crystal & symmetry & system & functional & calculated energy gap [eV] & experiment \\
\hline
orthorhombic chromium sulfide bromide (CrSBr) & Pmmn & - & rev-vdW-DF2 & 0.26 & band gap 1.5 eV (approximate) \\
BiSbTe3 & - & sheet & DFT-PBEsol & 0.73 & - \\